Computed values

Task: estimate the LDA result for RhPd [#123] (-1.2% uniaxial strain along [110]).
Answer: D(E) averaged from about 0.2 eV below to about 0.2 eV above E$_{F}$ 1.767 states/eV per atom and average electron speed at the Fermi level 3.570 10⁵ m/s

Q: What does PBEsol give for B2 C1 Ge1 Zn1 [#31]?
A: The D(E) averaged from about 0.2 eV below to about 0.2 eV above E$_{F}$ is 0.154 states/eV per atom.